Computed values

gaseous ScCl2(NiPr2) (name: dichloro(diisopropylamido)scandium) was studied in ωB97X-D3(BJ), where its scandium–chlorine distance (centre to ligand) equals 2.324 Å, its scandium–nitrogen distance equals 1.936 Å, its angle subtended at Sc by two Cl atoms equals 125 °, its minimum Cl-Sc-N angle equals 117 ° and its largest Cl–Sc–N bond angle equals 118 °.